Simulation summary

According to r²SCAN+U shifted to the HSE06 gap, orthorhombic Cr1 Mn1 O8 Sb2 in Cmmm has a refractive index n along [100] at λ = 589 nm of 2.09, a refractive index nb at 589 nm of 1.99 and a c-axis refractive index at 589 nm of 2.20.

At the r2SCAN level, the 99Ru Mössbauer spectrum of La8Ru2Ir3 in C2/m shows a Ru isomer shift δ (vs. Ru metal) of 0.14 mm/s, a Ru quadrupole interaction eQV_zz of -0.41 mm/s, a principal EFG component Vzz at the Ru site of -5.35 ×10²¹ V/m² and a Ru-site field-gradient asymmetry parameter of 0.01.

According to r²SCAN+rVV10, trigonal Ag1 Br6 Rb1 Ti1 in P312 has a distance between the nearest titanium and bromine atoms of 2.52 angstrom, a distance between the nearest silver and bromine atoms of 2.83 angstrom and a distance between the nearest rubidium and bromine atoms of 3.35 angstrom.

At the r²SCAN+rVV10 level, Ag4ICl3 in I-42m shows a mean Bader effective charge QB of Ag of 0.52 e, a mean Bader effective charge QB of I of -0.32 e and a mean Bader effective charge QB of Cl of -0.59 e.

According to r²SCAN+rVV10, monoclinic C5H3CuN5O2 in C2/c has an E_hull of 315 meV per atom, a cohesive energy of the solid of 5.05 eV atom⁻¹ and a crystal density of 2.17 g/cm3.

According to r2SCAN, tetragonal Al3 Pd2 Zn1 in P4/mmm has an average Bader volume of Pd of 22.5 Å3, an average Bader volume of Zn of 16.3 Å3 and an average Bader volume of Al of 8.4 Å3.

At the r²SCAN+U level, NaBa4Pu3O12 in C2/m shows an average Bader volume of Na of 8.1 Å3, an average Bader volume of Ba of 24.3 Å3, an average Bader volume of Pu of 14.4 Å3 and an average Bader volume of O of 15.1 Å3.

At the r²SCAN+rVV10 level, CsPdCl3 in Ibam shows an electron effective mass for density of states calculations of 5.0 m0, a NC (300 K) of 2.8e+20 per cm³, an energy of the next conduction band above the lowest one of 0.00 eV, a hole effective mass of 8.3 m0, a density of states effective mass of holes of 6.3 m0 and an effective density of states at the valence band edge at room temperature of 4e+20 per cm³.